compound  space group  case  method  result
cubic yttrium oxide  Ia-3, #206  Al_Y–O_i, C1-symmetric defect with net charge 0  PBEsol at r²SCAN's lattice  d(O–O) at the defect 1.479 Å; mean Al–O distance (defect Al to 2 O neighbours) 1.873 Å
c-indium oxide  -  Ga_In–O_i, C1-symmetric defect with net charge +1  PBEsol at r²SCAN's lattice  d(O–O) at the defect 1.365 Å